First-principles data

## Si(100) 2×1 with both atoms of every dimer bearing one H, etch step (*Si)Si(OH)3 + H2O(g) + NH3(g) → *SiH + NH3(g) + Si(OH)4(g) (H2O breaking the last Si-Si back bond, with NH3 as the proton's relay; once the site has reacted with 2 H2O), lateral cell area of 1.18 nm²
ωB97M-V//r²SCAN+rVV10 with a CCSD(T) cluster correction results
remark: not checked against measurements
E_ads of both molecules together before reaction (negative if bound): -0.92 eV
E_rxn, isolated reactants to isolated products: -1.10 eV
reaction energy from the separated reactants to the adsorbed products, before desorption: -1.80 eV
co-desorption energy of the two gaseous products: 0.70 eV